Calculated properties

[r²SCAN] MgCdZn6S8 [P-42m], neutral Zn vacancy (site 3 of 3), 32-atom cell: mean outward NN displacement Δr around the defect = -0.010 Å, largest displacement magnitude among host-lattice atoms = 0.054 Å
[r²SCAN] monoclinic Li₂TaO₃ [C2/m], V_Ta×, cell size N_atoms = 36: mean outward NN displacement Δr around the defect = 0.124 Å, largest displacement magnitude among host-lattice atoms = 0.330 Å
[r²SCAN] tetragonal YRh₂Sn [P4/mmm], Rh_Y×, cell size N_atoms = 32: mean outward NN displacement Δr around the defect = -0.076 Å, largest displacement magnitude among host-lattice atoms = 0.166 Å
[PBEsol] orthorhombic Gd₃InO₆ [Cmc2₁], V_Gd× (site 1 of 2), cell size N_atoms = 40: mean outward NN displacement Δr around the defect = 0.342 Å, largest displacement magnitude among host-lattice atoms = 0.545 Å
[r²SCAN] TiRhCu [I4mm], neutral Ti vacancy, 27-atom cell: mean outward NN displacement Δr around the defect = -0.030 Å, largest displacement magnitude among host-lattice atoms = 0.073 Å
[r²SCAN] Pd3Bi2S2 [I213], neutral Pd vacancy, 28-atom cell: mean outward NN displacement Δr around the defect = -0.214 Å, largest displacement magnitude among host-lattice atoms = 0.386 Å
[r²SCAN] monoclinic In₃Ga₂PAs₄ [Cm], Ga_As× (site 2 of 4), cell size N_atoms = 30: mean outward NN displacement Δr around the defect = -0.023 Å, largest displacement magnitude among host-lattice atoms = 0.106 Å
[r²SCAN] cubic YCu₆O₈ [Fm-3m], V_Y×, cell size N_atoms = 60: mean outward NN displacement Δr around the defect = -0.028 Å, largest displacement magnitude among host-lattice atoms = 0.063 Å
[r²SCAN] tetragonal ZrNi₅As [P4/mmm], V_As×, cell size N_atoms = 28: mean outward NN displacement Δr around the defect = -0.052 Å, largest displacement magnitude among host-lattice atoms = 0.056 Å
[r²SCAN] tetragonal YNb₂Al₄ [I4/mmm], Al_Nb×, cell size N_atoms = 28: mean outward NN displacement Δr around the defect = 0.022 Å, largest displacement magnitude among host-lattice atoms = 0.044 Å
[r²SCAN] CsPbF3 [R3c], neutral Pb vacancy, 30-atom cell: mean outward NN displacement Δr around the defect = 0.379 Å, largest displacement magnitude among host-lattice atoms = 0.853 Å
[r²SCAN] ZrNb3V8 [P3m1], neutral Nb vacancy (next to 4 Nb and 12 V), 36-atom cell: mean outward NN displacement Δr around the defect = 0.050 Å, largest displacement magnitude among host-lattice atoms = 0.093 Å
[r²SCAN] Ta5Sb4 [I4/m], neutral Ta-on-Sb antisite, 27-atom cell: mean outward NN displacement Δr around the defect = -0.053 Å, largest displacement magnitude among host-lattice atoms = 0.130 Å
[r²SCAN] orthorhombic ScTeS [Cmcm], Te_Sc×, cell size N_atoms = 36: mean outward NN displacement Δr around the defect = 0.104 Å, largest displacement magnitude among host-lattice atoms = 0.388 Å
[r²SCAN] tetragonal Ga₄PAs₂Sb [P-4m2], V_Ga× (next to 2 As and 2 Sb), cell size N_atoms = 32: mean outward NN displacement Δr around the defect = -0.327 Å, largest displacement magnitude among host-lattice atoms = 0.423 Å
[r²SCAN] monoclinic In₆AlP₂As₅ [Cm], In_P× (next to 4 In), cell size N_atoms = 42: mean outward NN displacement Δr around the defect = 0.172 Å, largest displacement magnitude among host-lattice atoms = 0.228 Å
[r²SCAN] cubic Ca₆ZrSe₈ [Fm-3m], V_Ca×, cell size N_atoms = 30: mean outward NN displacement Δr around the defect = 0.042 Å, largest displacement magnitude among host-lattice atoms = 0.058 Å
[r²SCAN] tetragonal SrAuZn₂Ga [I4mm], V_Zn×, cell size N_atoms = 25: mean outward NN displacement Δr around the defect = -0.050 Å, largest displacement magnitude among host-lattice atoms = 0.268 Å
[r²SCAN] rhombohedral Mg₅Y [R32], V_Mg× (next to 9 Mg and 3 Y), cell size N_atoms = 24: mean outward NN displacement Δr around the defect = -0.033 Å, largest displacement magnitude among host-lattice atoms = 0.375 Å
[r²SCAN] YFeC [P42/mmc], neutral C vacancy, 24-atom cell: mean outward NN displacement Δr around the defect = -0.071 Å, largest displacement magnitude among host-lattice atoms = 0.071 Å
[PBEsol] Cr4AgZnS8 [I-4m2], neutral Ag-on-Cr antisite, 28-atom cell: mean outward NN displacement Δr around the defect = 0.162 Å, largest displacement magnitude among host-lattice atoms = 0.234 Å
[PBEsol] monoclinic SrVP₂O₈ [C2/m], Vac_Sr×, cell size N_atoms = 48: mean outward NN displacement Δr around the defect = 0.090 Å, largest displacement magnitude among host-lattice atoms = 0.390 Å
[r²SCAN] rhombohedral ScBiO₃ [R-3], V_Sc×, cell size N_atoms = 30: mean outward NN displacement Δr around the defect = 0.367 Å, largest displacement magnitude among host-lattice atoms = 0.595 Å
[r²SCAN] rhombohedral SrAuAl₄Ge₂ [R-3m], Au_Ge×, cell size N_atoms = 32: mean outward NN displacement Δr around the defect = 0.031 Å, largest displacement magnitude among host-lattice atoms = 0.082 Å